In<sub>3</sub>Al<sub>4</sub>As<sub>5</sub>Sb<sub>2</sub> (space group Cm), neutral Al antisite on the Sb site (Al<sub>Sb</sub>) (next to 3 Al and 1 In), 42-atom cell, from the pure elements by DFT-PBEsol (remark: doubtful) → formation energy E<sub>f</sub> 2.20 eV
In<sub>4</sub>Se<sub>3</sub>S (space group P6<sub>3</sub>mc) by mBEEF → calculated widest DOS gap near the Fermi level E<sub>F</sub> 1.016 eV, calculated HOMO-LUMO gap 1.016 eV
ZrNiAuAl (space group P-3m1), (10-10) face, 3.7 Å film by DFT-r2SCAN → WF 3.78 eV
CoAu<sub>2</sub>Cu<sub>3</sub>Sn<sub>6</sub> (space group P3m1), neutral Cu vacancy defect (Vac<sub>Cu</sub>) (next to 1 Au, 1 Cu and 6 Sn), 36-atom cell by DFT-PBEsol → mean density of states in a window of roughly ±0.4 eV centred on E<sub>F</sub> 0.453 states/eV per atom
LiFeCl<sub>4</sub> (space group I-4), (100) face, 11.1 Å film by SCAN+rVV10 → net magnetic moment μ 0.83 Bohr magnetons per atom
AgMnBr3 (space group C2/m), (110) surface, 11.5 Å film by DFT-PBEsol → electron affinity 4.50 eV
Y<sub>3</sub>RhSi<sub>3</sub> (space group P-1), neutral Y vacancy defect (Vac<sub>Y</sub>) (16-fold site), 28-atom cell by HSE03 → mean density of states in a window of roughly ±0.4 eV centred on E<sub>F</sub> 0.500 states/eV per atom
BaIr<sub>2</sub>BP (space group I4mm), C incorporated on the B sublattice (C<sub>B</sub>), 1 in 5 by r²SCAN+SOC → substitution energy E<sub>sub</sub> 1.90 eV
L12 ScRh<sub>3</sub>, (111) face, 6.7 Å film by optB88-vdW (remark: doubtful: it includes the strain energy of another functional's geometry) → γ<sub>surf</sub> 2.11 J/m²
CaAuSb (space group P6<sub>3</sub>mc), (11-20) face, 4.6 Å film by DFT-HSE06 → calculated E<sub>gap</sub> 0.68 eV
V<sub>6</sub>Mo<sub>2</sub>Mn (space group C2/m), (010) face, 6.4 Å film by DFT-PBEsol → γ<sub>surf</sub> 3.00 J/m²
Hf<sub>2</sub>Mn<sub>3</sub>Fe (space group R-3m), Ni incorporated on the Mn sublattice (Ni<sub>Mn</sub>), 1 in 12 by DFT-PBEsol → cell parameter a 4.816 angstrom, length of lattice vector c 12.06 angstrom, ⟨d<sub>NN</sub>⟩ (dopant site, 6-fold coordination) 2.460 angstrom, volume change per atom -0.164 %
Hf<sub>3</sub>TiS<sub>5</sub>Se<sub>3</sub> (space group Cm), sheet, 1 layer by HSE06+D3(BJ) → calculated E<sub>gap</sub> 1.28 eV
InGa5Sb3BiAs2 (space group Pm) by PET-MAD-S 1.6 (machine-learned potential) → E<sub>f</sub> -0.23 eV/atom
Hg<sub>2</sub>Zn<sub>2</sub>S<sub>2</sub>TeSe (space group Cm) by DFT-PBEsol → average volume per atom 25.0 Å³/atom
Ta<sub>2</sub>TiCr<sub>3</sub>P<sub>3</sub> (space group Amm2) by DFT-r2SCAN → mean density of states in a window of roughly ±0.4 eV centred on E<sub>F</sub> 0.429 states/eV per atom, arithmetic mean of the Voigt and Reuss shear moduli 144.2 GPa, Hill Young's modulus E<sub>H</sub> 361.9 GPa, ΔE<sub>mix</sub> vs. P-62m TaCrP and P-62m TiCrP -28.09 meV/atom, Voigt-Reuss-Hill Poisson ratio ν<sub>VRH</sub> 0.255, longitudinal sound speed in the polycrystalline material 6.839 km/s
Co<sub>2</sub>AlSi<sub>2</sub> (space group P-3m1), Sn incorporated on the Al sublattice (Sn<sub>Al</sub>), 1 in 9 by r²SCAN+SOC → substitution energy E<sub>sub</sub> 2.28 eV
potassium hexafluoroiridate(V) (space group R-3m) by DFT-HSE06 → net magnetic moment μ 0.25 Bohr magnetons per atom
Nb<sub>4</sub>N<sub>5</sub> (space group I4/m), Na incorporated on the Nb sublattice (Na<sub>Nb</sub>), 1 in 16 by DFT-HSE06 → substitution energy E<sub>sub</sub> 2.76 eV
Hf2ZrPd9 (space group P4/mmm), neutral Zr-on-Pd antisite (site 3 of 4), 24-atom cell by DFT-PBEsol (remark: doubtful: the average over energy may be far from the value at the Fermi level itself, and can even change the other way) → mean density of states in a window of roughly ±0.4 eV centred on E<sub>F</sub> 0.376 states/eV per atom
parkerite-type Rh<sub>3</sub>Bi<sub>2</sub>Se<sub>2</sub> by PET-OMAD-S (machine-learned potential) → E<sub>f</sub> -0.36 eV/atom
Bi2Se2Te (space group Immm), (100) surface, 8.5 Å film by DFT-HSE06 → VBM depth below vacuum 5.61 eV
Ru<sub>2</sub>AuAl<sub>3</sub> (space group P4/mmm) by DFT-r2SCAN → mean density of states in a window of roughly ±0.2 eV centred on E<sub>F</sub> 0.215 states/eV per atom
double perovskite MgLa<sub>2</sub>GeO<sub>6</sub>, Cd incorporated on the Mg sublattice (Cd<sub>Mg</sub>), 1 in 4 by DFT-HSE06 → calculated widest DOS gap near the Fermi level E<sub>F</sub> 5.896 eV, calculated HOMO-LUMO gap 5.896 eV
orthorhombic lanthanum titanium trioxide by DFT (LDA) → mean density of states in a window of roughly ±0.4 eV centred on E<sub>F</sub> 0.433 states/eV per atom
Pt<sub>2</sub>Al<sub>3</sub> (space group P-3m1), Bi incorporated on the Pt sublattice (Bi<sub>Pt</sub>), 1 in 12 by vdW-DF3-opt1 → mean density of states in a window of roughly ±0.4 eV centred on E<sub>F</sub> 0.246 states/eV per atom
beta-zinc molybdate, Fe incorporated on the Zn sublattice (Fe<sub>Zn</sub>), 1 in 4 by r²SCAN+rVV10 → net spin magnetic moment per cell 4 μ_B, largest on-site spin moment 3.570 μ_B
TiV<sub>13</sub>Co<sub>2</sub> (space group Cm), far pair by DFT-HSE06 → mean density of states in a window of roughly ±0.4 eV centred on E<sub>F</sub> 0.848 states/eV per atom
Sr<sub>8</sub>N<sub>4</sub>O (space group F-43m), (001) face, 10.8 Å film by DFT (LDA) (remark: doubtful: it includes the strain energy of another functional's geometry) → γ<sub>surf</sub> 0.51 J/m²
indium monosulfide (space group C2/m) by MACE-MPA-0+D3(BJ) (machine-learned potential) → arithmetic mean of the Voigt and Reuss shear moduli 23.52 GPa, Hill Young's modulus E<sub>H</sub> 58.55 GPa, Voigt-Reuss-Hill Poisson ratio ν<sub>VRH</sub> 0.245
LaCu<sub>2</sub>Bi<sub>2</sub>S<sub>2</sub>O<sub>4</sub> (space group I4/mmm), neutral Cu antisite on the S site (Cu<sub>S</sub>), 33-atom cell, from the pure elements by DFT (LDA) (remark: doubtful: it includes the strain energy of another functional's geometry) → formation energy E<sub>f</sub> 2.47 eV
NaRuPb<sub>2</sub>O<sub>6</sub> (space group P2<sub>1</sub>/c), (001) face, 12.1 Å film by DFT-HSE06 → WF 4.51 eV